Compound  Space group  System  Method  Remark  Surface energy [J m⁻²]  measured
Al2PSb  R3m, No. 160  (11-20) face, film thickness 8.3 Å  LDA  doubtful: it includes the strain energy of another functional's geometry  0.73  -
Co-Pd compound Co6Pd  C2/m, No. 12  (1 0 0) face, film thickness 3.9 Å  PET-OMat-S (machine-learned potential)  -  2.56  -
Ti-Co-Al compound Ti2Co3Al3  R3m, No. 160  (11-20) face, film thickness 6.9 Å  PET-OMat-S (machine-learned potential)  -  1.34  -
wolframite-type scandium tantalate  P2/c, No. 13  (0 0 1) face, film thickness 7.7 Å  PBE  -  1.33  -
chromium molybdenum nitride (CrMoN2)  P63/mmc, No. 194  (10-10) face, film thickness 12.0 Å  PBE  doubtful  2.01  -
InGa4As4Sb  R3m, No. 160  (11-20) face, film thickness 4.1 Å  r2SCAN  doubtful: it includes the strain energy of another functional's geometry  0.47  -
Al3NPAs  P3m1, No. 156  (11-20) face, film thickness 7.3 Å  r2SCAN  -  0.42  -
PdP2 (palladium diphosphide)  C2/c, No. 15  (1 0 0) face, film thickness 8.8 Å  PET-OMAD-S+D3(BJ) (machine-learned potential)  -  1.39  -
t-zirconium oxide  -  (1 0 0) face, film thickness 3.6 Å  PBE  -  0.76  ZrO2 (tetragonal, P42/nmc): mean surface energy = 0.9 J/m² (nanostructure, surface enthalpy, nanocrystalline samples, area from XRD crystallite size, oxide melt solution calorimetry)
CaNi2Si  P63/mmc  (10-10) surface, 10.3 Å film  PET-OMat-S (machine-learned potential)  -  1.61  -
K4HfCS6  Imm2  (010) surface, 11.3 Å film  optB86b-vdW  doubtful: it includes the strain energy of another functional's geometry  0.30  -
CdTe (cadmium telluride)  -  (1 1 0) face, film thickness 7.0 Å  PBEsol  -  0.30  -
ferroelectric LiNbO3  R3c  (11-20) surface, 7.8 Å film  LDA  doubtful: it includes the strain energy of another functional's geometry  1.55  -
Cu2GaAl2  P3m1  (11-20) surface, 8.2 Å film  rev-vdW-DF2  doubtful: it includes the strain energy of another functional's geometry  0.92  -
HfTiO4 (hafnium titanate)  P21/m, No. 11  (0 1 0) face, film thickness 7.7 Å  MACE-MPA-0+D3(BJ) (machine-learned potential)  doubtful  0.65  -
IrSbS  Pmn21, No. 31  (1 0 0) face, film thickness 9.6 Å  PET-MAD-S 1.6 (machine-learned potential)  -  1.58  -
MgScAlO4  R3m  (11-20) surface, 8.1 Å film  MACE-MPA-0+D3(BJ) (machine-learned potential)  -  1.55  -
titanium chromium nitride (Ti2CrN3)  Immm, No. 71  (0 1 0) face, film thickness 8.4 Å  PBE  -  1.06  -
Ru-Co-Ni compound RuCoNi  P21/m, No. 11  (0 1 0) face, film thickness 5.1 Å  PBEsol  -  2.93  -
ferroelectric orthorhombic hafnium dioxide  -  (0 1 0) face, film thickness 5.0 Å  CHGNet 0.3.0+D3(BJ) (machine-learned potential)  -  1.71  -
Ta-Pt-Al compound TaPtAl2  Pmc21, No. 26  (0 1 0) face, film thickness 5.7 Å  r2SCAN  doubtful: it includes the strain energy of another functional's geometry  2.34  -
Mn-Ir compound Mn3Ir  P63/mmc, No. 194  (10-10) face, film thickness 13.4 Å  r2SCAN+rVV10  doubtful  3.32  -
Ga2Al3As3Sb2  R3m, No. 160  (11-20) face, film thickness 8.3 Å  PBEsol  -  0.60  -
Mg2PCl  P3m1  (11-20) surface, 4.0 Å film  PBE  -  0.46  -
TiAl (titanium aluminide)  P-3m1, No. 164  (10-10) face, film thickness 10.2 Å  r2SCAN  doubtful: it includes the strain energy of another functional's geometry  1.61  -
In2PAs  R3m, No. 160  (11-20) face, film thickness 4.2 Å  r2SCAN  doubtful: it includes the strain energy of another functional's geometry  0.52  -
magnesium telluride (MgTe3)  P-421m, No. 113  (1 0 0) face, film thickness 7.8 Å  PET-OMat-S (machine-learned potential)  doubtful: the cells may differ in a second way, such as a distortion that only some of them made, so their differences needn't come from the stated change  -0.11  -
MgCdTe2  I-42d  (110) surface, 4.6 Å film  PBEsol  -  0.28  -
Ca-Ga compound CaGa2  P63/mmc, No. 194  (10-10) face, film thickness 3.8 Å  PBEsol  -  1.12  -
TiMo  Cmmm  (100) surface, 9.5 Å film  LDA  doubtful: it includes the strain energy of another functional's geometry  2.83  -
tetragonal WSi2  I4/mmm  (110) surface, 6.8 Å film  PBEsol  -  2.53  -
Mg2Si (magnesium silicide)  Fm-3m, No. 225  (1 1 0) face, film thickness 11.2 Å  PET-OMat-S (machine-learned potential)  -  0.79  -